Calculated properties

Calculations on Cs7 Sb1 Te2 (Immm, orthorhombic) with r2SCAN+rVV10 yield a compression modulus of 12 GPa.
With r2SCAN+rVV10, we obtain for Li31ZnO(CN2)15(OH) (Cm, monoclinic) a compression modulus of 52 GPa.
With r²SCAN, we obtain for SnTe3 (R-3m) a compression modulus of 50 GPa.
Calculations on In4 Mn1 N4 O1 (Cmc21, orthorhombic) with r2SCAN+rVV10 yield a compression modulus of 137 GPa.